Computed values

1. La8PdSn2, (001) thin film, with a thickness of about 13 Å, orientation given in the ordered crystal's own axes: vdW-DF-cx computed E_gap 0.00 eV
2. monoclinic Y4TeSSe4 (#8): GW (G₀W₀@r²SCAN) computed E_gap 2.33 eV
3. tetragonal DyIr2Si2 (#139): HSE06 computed E_gap 0.00 eV
4. tetragonal VWRu (#129): r2SCAN computed E_gap 0.00 eV
5. monoclinic AuAsO3 (#12): rVV10 computed E_gap 0.00 eV
6. (1 1 0) tetragonal magnesium boronitride surface (#123), 4.4 Å thick film: HSE06 computed E_gap 2.04 eV
7. (1 0 1) tetragonal LaSc5Zn4 surface (#123), 13.1 Å thick film: r²SCAN+SOC computed E_gap 0.00 eV
8. monoclinic AuSb2S2 (#11), freestanding sheet, 2-layer: LDA computed E_gap 0.00 eV
9. (0 0 1) orthorhombic YAu3 surface (#59), 5.1 Å thick film: PBEsol computed E_gap 0.00 eV
10. orthorhombic In4GeS3 (#59): HSE06 computed E_gap 0.00 eV
11. (0 1 0) orthorhombic In3Al2As4Sb surface (#44), 8.5 Å thick film: HSE06 computed E_gap 1.28 eV
12. AuSnBi (P3m1), (11-20) surface, 4.2 Å film: HSE06 computed E_gap 0.00 eV